DFT results

Compound & Case & Theory & Remark & Theoretical band gap Eg (counting any defect levels) [eV] \\
\hline
In-doped layered hexagonal GaN (16.7% of cation sites, layers held flat) & lattice-matched in plane to wurtzite (0001), biaxially strained by +2%, one SQS supercell (Ga40In8N48) & r2SCAN+rVV10 & the same calculation in HSE06 missed its lab check & 1.69 \\